DFT results

compound	system	functional	remark	result
amorphous phase of InGaZnO4 (270 K/ps quench)	O atom (bonded to 2 In and 1 Ga; to 3 In and 1 Ga without the defect; 2.87 Å from the defect) at an O vacancy holding one H (charge +1; as H on metal; the missing O was bonded to 1 In and 3 Zn; nearest metals Zn at 1.9 Å, Zn at 2.3 Å, In at 2.6 Å, Zn at 2.9 Å and Ga at 3.2 Å)	HSE06 on r²SCAN geometries	such values missed their lab check; a learned potential made the glass; includes a lasting rearrangement of the glass	¹⁷O quadrupole coupling constant (C_Q) 5.79 MHz
amorphous 4:1:1 indium-gallium-zinc oxide	O atom (bonded to 4 In; 3.18 Å from the defect) at an O vacancy holding two H (charge +2; as one H on metal and a hydroxyl; the missing O was bonded to 4 In; nearest metals In at 2.1 Å, In at 2.2 Å, In at 2.3 Å, In at 2.7 Å and In at 3.6 Å)	LAK on r²SCAN geometries	such values missed their lab check; a learned potential made the glass; includes a lasting rearrangement of the glass	¹⁷O quadrupole coupling constant (C_Q) -2.25 MHz
amorphous 4:2:3 indium-gallium-zinc oxide	O atom (bonded to 2 Ga and 1 Zn; to 1 In, 2 Ga and 1 Zn without the defect; 2.19 Å from the defect) at an O vacancy (charge +2; the missing O was bonded to 1 In, 2 Ga and 1 Zn; nearest metals In at 2.2 Å, Ga at 2.2 Å, Ga at 2.4 Å, Zn at 3.1 Å and Ga at 3.2 Å)	LAK on r²SCAN geometries	such values missed their lab check; a learned potential made the glass; the structure isn't a minimum in HSE06	¹⁷O quadrupole coupling constant (C_Q) 4.77 MHz
amorphous 1:3:2 indium-gallium-zinc oxide	O atom (bonded to 2 In and 2 Ga at 1.86 to 2.19 Å), sample 2, generated by quenching, no defect introduced	r²SCAN with semicore states	such values missed their lab check; a learned potential made the glass	¹⁷O quadrupole coupling constant (C_Q) -1.00 MHz
a-In-Ga-O (cation ratio In:Ga = 1:1)	O atom (bonded to 2 In and 1 Ga; 3.28 Å from the defect) at interstitial H (charge -1; as H on metal; nearest metals In at 1.8 Å, Ga at 2.7 Å, In at 2.8 Å, Ga at 2.9 Å and Ga at 3.1 Å)	HSE06 on r²SCAN geometries	such values missed their lab check; a learned potential made the glass; usually not the lowest form at this charge	¹⁷O quadrupole coupling constant (C_Q) 5.99 MHz
amorphous In-Ga-Zn oxide (In:Ga:Zn = 5:1:6)	O atom (bonded to 1 In, 1 Ga and 1 Zn; 3.62 Å from the defect) at interstitial H (charge -1; as a hydroxyl; nearest metals Zn at 2.3 Å, In at 2.6 Å, In at 2.8 Å, Zn at 2.9 Å and In at 2.9 Å)	HSE06 on r²SCAN geometries	such values missed their lab check; a learned potential made the glass; it may ionize in a larger cell; metals trap two of the electrons, and in HSE06 such forms are almost never as stable as charge +1	¹⁷O quadrupole coupling constant (C_Q) 5.11 MHz
amorphous In-Zn oxide (In:Zn = 2:1)	O atom (bonded to 3 In; 2.70 Å from the defect) at an O vacancy (charge 0; the missing O was bonded to 3 In and 1 Zn; nearest metals In at 1.7 Å, Zn at 1.8 Å, In at 2.2 Å, In at 3.0 Å and In at 3.3 Å)	HSE06 on r²SCAN geometries	such values missed their lab check; a learned potential made the glass; it may ionize in a larger cell	¹⁷O quadrupole coupling constant (C_Q) -3.65 MHz
amorphous 5:1:3 indium-gallium-zinc oxide	O atom (bonded to 2 In and 1 Ga at 1.83 to 2.12 Å), sample 2, generated by quenching, no defect introduced	r²SCAN with semicore states	such values missed their lab check; a learned potential made the glass	¹⁷O quadrupole coupling constant (C_Q) 4.78 MHz
a-Ga-Zn-O (cation ratio Ga:Zn = 1:5)	O atom (bonded to 1 Ga and 2 Zn at 1.78 to 1.91 Å), sample 1, generated by quenching, no defect introduced	DFT-r2SCAN	such values missed their lab check; a learned potential made the glass	¹⁷O quadrupole coupling constant (C_Q) 4.41 MHz; electric field gradient asymmetry parameter 0.89
glassy In2O3	O atom (bonded to 4 In; 3.95 Å from the defect) at interstitial H (charge -1; as H on metal; nearest metals In at 1.9 Å, In at 2.0 Å, In at 2.8 Å, In at 2.8 Å and In at 3.3 Å)	HSE06 on r²SCAN geometries	such values missed their lab check; a learned potential made the glass; usually not the lowest form at this charge	¹⁷O quadrupole coupling constant (C_Q) 5.81 MHz
amorphous 3:1:1 indium-gallium-zinc oxide	O atom (bonded to 2 In and 2 Zn at 2.00 to 2.21 Å), sample 2, generated by quenching, no defect introduced	HSE06 on r²SCAN geometries	such values missed their lab check; a learned potential made the glass; the sign means little, as η is near 1	¹⁷O quadrupole coupling constant (C_Q) -2.31 MHz
a-Ga-Zn-O (cation ratio Ga:Zn = 2:1)	O atom (bonded to 4 Ga; to 2 Ga without the defect; 3.82 Å from the defect) at interstitial H (charge -1; as H on metal; nearest metals Ga at 1.6 Å, Ga at 1.9 Å, Ga at 2.6 Å, Zn at 2.7 Å and Zn at 3.2 Å)	LAK on r²SCAN geometries	such values missed their lab check; a learned potential made the glass; usually not the lowest form at this charge	¹⁷O quadrupole coupling constant (C_Q) 3.16 MHz